DFT results

At the r2SCAN meta-GGA level, ZnCd3Ge2Si2O12 (P1) shows a mean distance from Cd to its 4 nearest neighbours of 2.268 Å.
According to DFT (PBEsol), Mg2Cd4SeTe5 (Cm, no. 8) has a mean distance from Cd to its 4 nearest neighbours of 2.785 Å and a mean distance from Mg to its 4 nearest neighbours of 2.754 Å.
At the DFT (PBEsol) level, Mg3CdZn2S6 (C2, no. 5) shows a mean distance from Cd to its 4 nearest neighbours of 2.514 Å and a mean distance from Mg to its 4 nearest neighbours of 2.434 Å.
At the DFT (PBE) level, Hg4ZnCdTe6 (C2, no. 5) shows a mean distance from Cd to its 4 nearest neighbours of 2.893 Å.
According to DFT (PBEsol), Be2Zn3CdTe6 (P1, no. 1) has a mean distance from Cd to its 4 nearest neighbours of 2.771 Å.
At the DFT (PBE) level, PbCd2Zn3Se6 (Cm, no. 8) shows a mean distance from Cd to its 4 nearest neighbours of 2.690 Å.
According to r2SCAN meta-GGA, CdSnAsP (Cc, no. 9) has a mean distance from Cd to its 4 nearest neighbours of 2.617 Å.
At the DFT (PBEsol) level, NaLaZnCd3P4 (Pm, no. 6) shows a mean distance from Cd to its 4 nearest neighbours of 2.622 Å and a mean distance from Zn to its 4 nearest neighbours of 2.533 Å.
According to DFT (PBEsol), NaLaCd4P4 (P2/m) has a mean distance from Cd to its 4 nearest neighbours of 2.647 Å.
According to r2SCAN meta-GGA, CdHg4ZnSe3Te3 (Cm, no. 8) has a mean distance from Cd to its 4 nearest neighbours of 2.702 Å and a mean distance from Hg to its 4 nearest neighbours of 2.765 Å.
According to r2SCAN meta-GGA, AgCdAsS3 (Cc, no. 9) has a mean distance from Cd to its 4 nearest neighbours of 2.582 Å.
At the r2SCAN meta-GGA level, CdZn3O4 (Pm, no. 6) shows a mean distance from Cd to its 4 nearest neighbours of 2.178 Å.
At the DFT-LDA level, MgCdZn2O4 (Pm) shows a mean distance from Cd to its 4 nearest neighbours of 2.150 Å.
At the r2SCAN meta-GGA level, CdHg3SeTe3 (Cm, no. 8) shows a mean distance from Cd to its 4 nearest neighbours of 2.788 Å and a mean distance from Hg to its 4 nearest neighbours of 2.812 Å.
At the r2SCAN meta-GGA level, ZnCd2Hg3Te6 (P1, no. 1) shows a mean distance from Cd to its 4 nearest neighbours of 2.841 Å.